Compound & Symmetry & Theory & Remark & E_mix (ref. NbP and TaP, both I41md) [meV per atom] \\
\hline
TaNbP2 & Pc & HSE & doubtful: it includes the strain energy of another functional's geometry & -0.865 \\